Simulation summary

We ran DFT-PBE on substitutional Ge on the Si site (Ge(Si)) (next to 2 Mo, 5 Si and 3 W) in orthorhombic W2MoSi6 (Immm) (16.7% Ge) and found that its unit-cell edge length a is 3.246 Å, its unit-cell edge length b is 7.936 Å, its c is 9.741 Å, its avg. dopant–NN distance (10 neighbors) is 2.676 Å and its ΔV/V (per-atom volumes) is 2.130 %.